DFT results

Q: What does PBE+D3(BJ) give for a 2D sheet of Bi4SSe3Te2 in C2/m (2-layer)?
A: The ionization potential (IP) is 5.24 eV.

Task: estimate the TPSS result for Ba2SrZr2SnO9 in Cmmm.
Answer: computed band-gap energy 3.82 eV

Q: What does DFT (PBE) give for the GaP(110) surface (9.6 Å thin film)?
A: The conduction band minimum below the vacuum level is 4.29 eV.
In experiments on it, the electron affinity is 3.45 eV (single crystal, (110) face, cleaved surface, approximate preliminary value, photoemission).

Q: What does MACE-MPA-0 (machine-learned potential) give for a neutral Ge vacancy (10-fold site) in MoGe2 in Pnma (24-atom cell, Mo-rich)?
A: The formation energy is 1.79 eV.